Simulation summary

Mo2PtNi [P4/mmm]
functional: GGA-PBEsol
volume: 13.9 Å³ per atom

rhombohedral Ge<sub>3</sub>C [R-3m], on the lattice of Si3C
functional: HSEsol
electronic DOS in a window of about ±0.2 eV centered on the Fermi energy: 0.105 states/eV per atom

tetragonal Pt<sub>2</sub>CdCu [P4/mmm]
functional: MN15-L
computed bandgap: 0.00 eV

HfPt2S4Se2 [P-3m1]
functional: BEEF-vdW
remark: doubtful: it relaxed to a cell whose proportions differ from the given one's by over 8%
volume: 23.7 Å³ per atom

rhombohedral tetraarsenic triselenide (As<sub>4</sub>Se<sub>3</sub>) [R-3m]
functional: r2SCAN+D3(BJ)
E<sub>form</sub>: -0.06 eV atom⁻¹

Mg4RhNi [P4/mmm]
functional: GGA-PBEsol
bulk elastic modulus: 66 GPa

rhombohedral NaLuPoTe [R-3m], 2 + 2 superlattice
functional: r²SCAN
static k value: 14.7

tetragonal HfNbZnIn [P4mm]
functional: r²SCAN
minimum optical phonon frequency ω<sub>min</sub> at the Γ point (imaginary modes negative): 92.67 cm⁻¹

rhombohedral SrBi<sub>2</sub>S<sub>4</sub> [R-3m]
functional: r2SCAN+rVV10
electron effective mass m*: 0.31 m0

Br4ICl3 [Imm2]
functional: DFT-LDA
electron effective mass m*: 1.03 m0

wurtzite MgSe [P63mc], +2% biaxial strain in the (0001) plane
functional: r2SCAN+D3(BJ)-ATM
volume: 26.5 Å³ per atom

WCo2Ni [P4/mmm], on the lattice of TiCo2Ni
functional: WC
computed bandgap: 0.00 eV

orthorhombic SrCaSn<sub>2</sub>O<sub>6</sub> [Pmc2<sub>1</sub>], on the lattice of SrCaPb2O6
functional: r²SCAN
minimum optical phonon frequency ω<sub>min</sub> at the Γ point (imaginary modes negative): 89.68 cm⁻¹
relative permittivity ε<sub>r</sub> (electronic contribution, averaged over directions): 4.318
long-wavelength refractive index n<sub>∞</sub> averaged over polarisation directions: 2.078

monoclinic In<sub>2</sub>TiCl<sub>6</sub> [C2/m]
functional: rVV10
remark: doubtful
direction-averaged hole mass m<sub>h</sub> (harmonic mean): 0.787 m0

tetragonal NiTa<sub>7</sub> [P4/mmm], on the lattice of TiTa7
functional: PET-OMat-S (machine-learned potential)
remark: without LO-TO splitting
highest phonon wavenumber at q = 0 (without LO–TO splitting): 161 cm⁻¹

CsRbH2I4 [I422]
functional: PET-MAD-S 1.6 (machine-learned potential)
E<sub>form</sub>: -1.01 eV atom⁻¹

rhombohedral Zr<sub>3</sub>S<sub>2</sub>Se<sub>4</sub> [R3], +2% uniaxial strain along [0001], other dimensions held
functional: DD-RSH-CAM
computed bandgap: 1.35 eV

BaCaW2O8 [I-4]
functional: mBJ
remark: doubtful
electron effective mass m*: 3.53 m0

tetragonal yttrium oxide fluoride, +1.5% shear strain between [110] and [001]
functional: r²SCAN
energy relative to the unstrained structure: 0.342 meV per atom
shear stress: 0.547 GPa

ZrRhCoAl [F-43m]
functional: GGA-PBEsol
remark: not the ground state
net magnetic moment μ: 0.21 μB per atom

tetragonal Ta<sub>2</sub>CO [P4/mmm]
functional: HSE
remark: doubtful: it includes the strain energy of another functional's geometry
alloy formation enthalpy from the Fm-3m parent compounds TaC and TaO: -65.57 meV per atom

monoclinic BaAgI<sub>3</sub> [C2/m]
functional: r²SCAN
lattice parameter a: 15.18 Å
lattice parameter b: 10.78 Å
lattice parameter c: 5.094 Å
density ρ: 4.988 g/cm³
mean distance to the closest neighbouring atom: 2.970 Å
conventional unit-cell parameter β: 90.10 degrees

Nb3SeTe8 [C2/m], +1.12% shear strain between [100] and [010]
functional: DFT-LDA
computed bandgap: 0.00 eV

tetragonal Ga<sub>5</sub>As<sub>4</sub>Sb [I-4m2]
functional: MACE-MPA-0 (machine-learned potential)
remark: without LO-TO splitting
highest phonon wavenumber at q = 0 (without LO–TO splitting): 246 cm⁻¹